Computed values

Compound	Space group	Case	Theory	Remark	Result
gaseous AlH(nPr)	-	name: hydrido(propyl)aluminium	r2SCAN-D4//ωB97X-D3(BJ)	-	adiabatic ionization energy 6.33 eV
Nb2N	P-31m	silicon interstitial (Si_i)	optB86b-vdW on r2SCAN geometries	not checked against measurements; a lower, disordered structure isn't counted; it pushes an atom of N off its site	solution energy of Si relative to bulk Si 3.24 eV
gas-phase reaction BMe3(PMe3) → BMe3 + PMe3	-	-	CCSD(T)//PBE0-D3(BJ)	-	bond dissociation enthalpy at 298 K 72.7 kJ mol⁻¹
bare monoclinic ZrO2(-111)	-	F atom (bonded to Zr of the surface) of reacted WF6 (split into F5W (on O and Zr) and F (on Zr)), coverage 0.75 per nm²	PBEsol ΔSCF on r2SCAN+rVV10 geometries	its lab check passed, but had no case like this; other products may be lower	F 1s binding energy (referenced to the vacuum level of the adsorbate-free surface, calibrated to one measured line) 688.61 eV
amorphous InGaZnO4 of low density (5.53 g/cm³)	-	O atom (bonded to 4 In at 2.13 to 2.43 Å), defect-free, quenched sample 3	r²SCAN	such values missed their lab check; a learned potential made the glass	¹⁷O NMR quadrupolar coupling parameter C_Q 3.34 MHz; quadrupolar asymmetry 0.65
the gas-phase reaction C6H5NH2 + Si(OCH3)(OSiH3)3 → CH3OH + Si(OSiH3)3(NHC6H5)	-	second reactant: a molecular model of a methoxy group; surface modeled: silica	transition-state theory with Eckart tunneling on ωB97M-V//ωB97X-D3(BJ)	not checked against measurements	base-10 logarithm of the high-pressure-limit probability of reaction per collision at 100 °C -26.5; base-10 logarithm of the high-pressure-limit probability of reaction per collision at 200 °C -22.8; base-10 logarithm of the high-pressure-limit probability of reaction per collision at 300 °C -20.3; base-10 logarithm of the high-pressure-limit probability of reaction per collision at 400 °C -18.6
reaction ScCl* → Sc* + Cl* on Sc/Si-terminated ScSi(010) (axes c < a < b)	-	-	r2SCAN+rVV10//rev-vdW-DF2	this method puts whole depositions too far uphill; the program warned about an electronic state	surface reaction energy ΔE, each adsorbate in its own cell 0.74 eV
In-Ga-Zn oxide (amorphous, 5:1:3 metal atomic ratio)	-	O atom (bonded to 1 Ga and 2 Zn; 3.34 Å from the defect) at an O vacancy (charge +2; the missing O was bonded to 1 In, 1 Ga and 2 Zn; nearest metals Zn at 2.0 Å, Zn at 2.3 Å, In at 2.6 Å, Ga at 2.9 Å and Ga at 3.2 Å)	r²SCAN	not checked against measurements; a learned potential made the glass; includes a lasting rearrangement of the glass; without the cell's charged background, about 0.2 eV higher per unit of positive charge; with the core hole its sign may differ	initial-state O 1s core-level shift (CLS) from the mean O binding energy in the defect-free film -0.26 eV; initial-state O 1s core-level shift (CLS) from the same atom's binding energy in the pristine structure -0.06 eV
In-Ga-Zn oxide (amorphous, 4:1:1 metal atomic ratio)	-	Zn atom (bonded to 4 O; 3.37 Å from the defect) at an O vacancy holding two H (charge +2; as one H on metal and a hydroxyl; the missing O was bonded to 2 In, 1 Ga and 1 Zn; nearest metals In at 1.6 Å, Ga at 2.4 Å, In at 2.5 Å, Zn at 2.8 Å and In at 3.7 Å)	LAK on r2SCAN geometries	such values missed their lab check; a learned potential made the glass; the sign means little, as η is near 1	electric quadrupole interaction constant C_Q(⁶⁷Zn) -24.3 MHz
In-Ga-Zn oxide (amorphous, 5:1:6 metal atomic ratio)	-	O atom (of a hydroxyl; neighbours Zn at 1.90 Å (which has 4 O), In at 2.34 Å (4 O); H at 0.971 Å; 0.97 Å from the defect) at interstitial H (charge -1; as a hydroxyl; nearest metals Zn at 2.3 Å, Zn at 2.4 Å, In at 2.7 Å, In at 2.7 Å and In at 3.1 Å)	r²SCAN	such values missed their lab check; a learned potential made the glass; metals trap two of the electrons, and in HSE06 such forms are almost never as stable as charge +1; includes a lasting rearrangement of the glass; the sign means little, as η is near 1	¹⁷O NMR quadrupolar coupling parameter C_Q 6.30 MHz; quadrupolar asymmetry 0.98
PH3/RuAl(100) (Al-terminated)	-	-	detailed balance with unit sticking on rev-vdW-DF2	this method missed its lab check on binding energies	log10 of the thermal desorption rate constant k_des in s⁻¹ at 200 °C 9.2; log10 of the thermal desorption rate constant k_des in s⁻¹ at 300 °C 10.5; log10 of the thermal desorption rate constant k_des in s⁻¹ at 400 °C 11.4
dissociative attachment process e + FeF(CO)4 → F + Fe(CO)4⁻ in the gas phase	-	-	PBE0-D3(BJ)//ωB97X-D3(BJ)	not checked against measurements	0 K thermochemical threshold energy 1.47 eV
protolytic elimination of HCl from MoCl4 + HI to form MoCl3I in the gas phase	-	-	ωB97M-V//ωB97X-D3(BJ)	this method missed its lab check on transition metals' reaction enthalpies	ΔHr(T = 298 K) -4.1 kJ mol⁻¹; Gibbs free energy of reaction at 100 °C and 1 bar -6.3 kJ mol⁻¹; Gibbs free energy of reaction at 200 °C and 1 bar -6.7 kJ mol⁻¹; Gibbs free energy of reaction at 300 °C and 1 bar -7.1 kJ mol⁻¹; Gibbs free energy of reaction at 400 °C and 1 bar -7.4 kJ mol⁻¹
W(100) without adsorbates	-	one impact of a neutral 15 eV He atom, incident along the normal, on a line that passes 0.90 Å from W at the top and 1.31 Å from W 1.5 Å below the top, slab at 0 K, depths below the host's highest atom, negative above it	r2SCAN molecular dynamics	one trajectory, not a mean	instantaneous slab kinetic energy (t = 81.8 fs) 0.26 eV
ZrO2 with the monoclinic P21/c structure and 37.5% cationic substitution by Sn	-	stress-free, one quasi-random Zr20Sn12O64 cell	PBEsol	not checked against measurements; the monoclinic phase is strongly distorted	shortest pseudocubic lattice parameter 5.068 Å; intermediate pseudocubic lattice parameter 5.150 Å; maximum pseudocubic lattice parameter 5.450 Å
R-type (parallel) bilayer InSe with the stacking sequence AbbA BccB	-	under a vertical pressure of 8 GPa, sites lettered from the bottom, anions in capitals	r2SCAN+rVV10	not checked against measurements	distance from the top atomic plane of the lower layer to the bottom atomic plane of the upper layer 2.441 Å; electrostatic potential jump from the vacuum below to the vacuum above -0.4 mV; interlayer shear mode frequency in the rigid-layer approximation 30.2 cm^-1; rigid-layer LBM frequency 51.4 cm^-1; average electrostatic potential at the top-layer atoms relative to the bottom-layer atoms 4.3 mV; interlayer electron transfer (bottom to top) 0.72 ×10¹² cm⁻²
InN	-	aluminum substituting for indium (Al_In), neutral, averaged over directions	PBEsol (partly with r2SCAN force constants) + T-matrix and Boltzmann transport	the same calculation in r2SCAN missed its lab check; the host's gap nearly or wholly closes in this functional	lattice thermal conductivity κL (300 K, 1e17 defects/cm³) 112 W/(m·K); phononic thermal conductivity at room temperature with 1 × 10¹⁸ defects per cubic centimeter 110 W/(m·K); lattice thermal conductivity κl (300 K, 1e19 defects/cm³) 98.8 W/(m·K); 300 K lattice thermal conductivity at a defect density of 1E20 cm-3 63.2 W/(m·K); κ_lat(300 K) at a defect concentration of 1×10²¹ cm⁻³ 24.7 W/(m·K)
β-Si3N4(0001) with 6.0 NH2 and 6.0 NH per nm²	-	N atom (in F4H2MoN; bonded to 2 H and Mo) of the adsorbed product of the step N-MoF5* + NH3 → N-MoF4(NH2)* + HF (earlier: MoF6 binds at N-H and loses F as HF), coverage 0.67 per nm²	r2SCAN+rVV10	the product may have lower forms	bond length d(N-H) 1.01 Å; bond length d(N-Mo) 1.93 Å; Δz above the uppermost heavy atom of the adsorbate-free surface 2.6 Å
surface reaction Si2H6_ads → SiH3SiH2_ads + H_ads on Rh(111) with 6.0 × 10¹⁴ cm⁻² of preadsorbed Cl	-	1.01 nm² cell	harmonic transition-state theory on rev-vdW-DF2	this method missed its lab check on clean surfaces' barriers; the saddle has no imaginary mode on a rigid slab; the saddle is mainly another motion than the bond's breaking	log10 of the unblocked reaction probability per gas-surface encounter at 300 °C (no blocking by the layer) -1.0
Si–N bond cleavage by HF at Si(OH)2-NH in the Si(OH)2NH(SiH2NH)3 ring (silicon nitride cluster model) in aqueous solution	-	3 further explicit waters, etchant at 1 mol/L, associative path	ωB97M-V/C-PCM//B3LYP-D4	this method missed its lab check; ωB97M-V's Si-N barriers are far below those from measured etch rates	activation free energy at 25 °C (largest rise from the reactants or any earlier minimum) 52.2 kJ mol⁻¹; log10(k_Eyring/s⁻¹) per bond at 25 °C with 1 mol/L etchant 3.6
SiH3SiH2/NiSi(111) (Ni/Si termination, acac precoverage 1.9 × 10¹⁴ cm⁻²)	-	1.54 nm² cell, acac: acetylacetonate	r2SCAN+rVV10//rev-vdW-DF2	the same calculation in rev-vdW-DF2 missed its lab check on clean surfaces; the clean surface's cell may differ in width	shift in adsorption energy vs. the clean surface (positive if weaker) 0.20 eV
clean MgO(100) with adsorbed Si2Cl6	-	coverage 0.71 per nm², intact	r2SCAN+rVV10	not checked against measurements; a bond of the surface opens	electronic adsorption energy ΔE_ads, exothermic negative -1.79 eV
amorphous SiBCN network in which 8% of the atoms are hydrogen (simulation cell Si28B24N54C8H10)	-	reaction B-N + H2 → B-H + H-N of one molecule with one B-N bond, at one 1.4 Å bond picked as typical, with the attacked B bonded to 2 N and 1 C, and the leaving N to 1 H, 1 B and 1 Si at angles of 120° and 123° to the bond	rev-vdW-DF2 on r2SCAN+rVV10 geometries	not checked against measurements; the glass is a bond-switching model; this glass's gap and easiest reactions may be those of defects	encounter complex energy relative to the infinitely separated molecule and glass -0.14 eV
Ru(C2H5)Cp(CO)2 adsorbed on Ru(0001) precovered with 7.5 O per nm²	-	1.59 nm² cell	rev-vdW-DF2	this method missed its lab check on clean surfaces; an adsorbed state may be short-lived	adsorbate binding energy (negative = attractive) -1.79 eV; shift in adsorption energy vs. the clean surface (positive if weaker) 1.02 eV
a free-standing (112) film of 6 cation layers cut from tetragonal (P42/nmc) HfO2	-	indexed on a 3.6 × 3.6 × 5.2 Å cell, bare, held to its symmetry	r2SCAN+rVV10	not checked against measurements; keeps its phase only while its symmetry is held; the k-mesh can miss a band edge	EA (bulk band edge, mean of both faces) 1.17 eV
additional O atom in a-Ta75Si25	-	in one cell, at the most stable site, with nearby atoms Ta 2.07, Ta 2.11, Ta 2.12, Ta 2.14, Ta 2.15 Å away	r²SCAN	a learned potential made the glass	vibration frequency of the softest of the three oxygen modes in a static host 464 cm^-1; O local vibrational mode (LVM) frequency (middle of three, fixed host) 529 cm^-1; vibrational frequency ν_max of O (highest of 3 modes, fixed host) 577 cm^-1
IrO2	P4_2/mnm	bound F–vacancy pair, with the vacancy on the Ir site,, F next to 2 Ir and 1 O, host O displaced off the lattice sites	r2SCAN+rVV10 on rescaled r2SCAN geometries	not checked against measurements	interstitial F–vacancy binding energy without zero-point correction (positive = attractive) 1.29 eV; energy released when the vacancy captures an interstitial F atom (positive if exothermic, with r²SCAN zero-point correction) 1.30 eV
clean Ge(001) 2×1	-	reaction GeH2(g) → GeH2* (addition to dangling bonds; the Ge atom bridges the two sites) at the two atoms of one dimer (bare Ge and bare Ge), 2.56 nm² cell	rev-vdW-DF2//r2SCAN+rVV10	not checked against measurements	reaction energy from separated reactants to product -2.04 eV
substitutional tungsten (W_Ga) with additional fluorine near the a-Al2O3/a-InGaZnO4 heterointerface	-	2.4 Å into the amorphous InGaZnO4 from interface 1	r²SCAN	one site in one model; includes a wider rearrangement of the stack; not checked against measurements	energy of reaction for passivation, atoms referenced to F2 molecules, Fermi energy at midgap of a-InGaZnO4 (negative = exothermic) -3.75 eV; passivation reaction energy with HF as source and 1/2 H2 as by-product, EF at mid-gap of amorphous InGaZnO4 (negative if exothermic) -0.93 eV
Mo3Al	Pm-3n	fluorine interstitial (F_i), most stable site, F taken from F2 gas	PBEsol on rescaled r2SCAN geometries	not checked against measurements	heat of solution without zero-point correction 1.33 eV; energy of solution corrected for zero-point vibrations using r2SCAN frequencies 1.38 eV
Si(100)-(2×1) passivated with one Cl per dimer atom (two per dimer)	-	etch step (*Si)2SiCl2 + Cl(g) → (*Si)SiCl3 + *Si• (Cl• breaking the Si-Si back bond; once the site has reacted with 1 Cl2), 1.18 nm² cell	r2SCAN+rVV10	includes the strain of a crowded layer; the path was followed in a higher electronic state	d(Si–Cl) of the new bond in the product 2.05 Å
clean TiN (100) facet	-	reaction [C2H3O2]* + Ru(tmm)(CO)3 → [C2H3O2]Ru(tmm)(CO)2* + CO (Ru(tmm)(CO)3 = tricarbonyl(trimethylenemethane)ruthenium) at a full inhibitor layer of acetic acid (bound by AcOH → C2H3O2* + ½ H2; 5.6 per nm²), less one molecule per cell,, 1.78 nm² cell, gas at 10 Pa	transition-state theory on r2SCAN+rVV10	not checked against measurements; an upper limit; from a constrained structure, not a true saddle; other bonds change too; the final products' energy is unknown; the true top may be higher; with estimated vibrations	log10 of the net rate per site in s⁻¹ at 150 °C, ignoring competing reactions -11.0; log10 of the net rate per site in s⁻¹ at 250 °C, ignoring competing reactions -9.0; log10 of the net rate per site in s⁻¹ at 350 °C, ignoring competing reactions -7.6